Calculated properties

DFT-r2SCAN run on InGaZnO4 (P2/m), point defect Se_O, with its cations ordered, on the O site with 1 Ga + 3 In neighbours at a mean 2.15 Å, net spin 1 μB at charge +1 and 0 μB at charge 0, in a metastable form at charge +1 (remark: one charge is never the lowest (negative U)) finished: mass-weighted displacement ΔQ between the charge states (+1/0) = 2.31 amu^½ Å, largest displacement of an atom between the charge states (+1/0) = 0.16 Å
RPBE-D3//r2SCAN+rVV10 run on Zr(NEtMe)4 adsorbed on bare α-quartz SiO2(0001), closed by siloxane bridges, coverage 0.70 per nm², intact (remark: not checked against measurements) finished: adsorption energy (negative if bound) = -0.84 eV
r2SCAN+rVV10 run on clean Ru(0001) surface, reaction HCOOH → O2CH* + H* (by O-H scission), 1.01 nm² cell finished: O-H distance at the transition state (a bond that the reaction breaks) = 1.43 Å, lower bound on the transition state's imaginary frequency = 911 cm-1, zero-point correction to the transition-state energy (relative to the separated reactants) = -0.20 eV